DFT results

According to r²SCAN, Si substituting for Ta at the (10-12) twin boundary in WC-type TaN (substituting for Ta 1.1 Å from the boundary plane, one solute atom per 0.69 nm²) (remark: not checked against measurements) has an E_seg vs. substitutional solute in bulk TaN (E_seg < 0: segregation favored) of -0.34 eV.
According to r2SCAN+rVV10, one H2O molecule in Y₂Si₂O₇ (amorphous) (energetically preferred site in one glass model, centered 2.37 Å from the nearest atom of the unperturbed network, closest approach H–O at 1.75 Å, guest at rest) (remark: a learned potential made the glass; for the intact gas, which may also react with the glass) has a 7th highest harmonic normal-mode frequency of the gas species with the glass network fixed of 390 cm^-1, a 8th highest harmonic normal-mode frequency of the gas species with the glass network fixed of 250 cm^-1 and a 9th highest harmonic normal-mode frequency of the gas species with the glass network fixed of 160 cm^-1.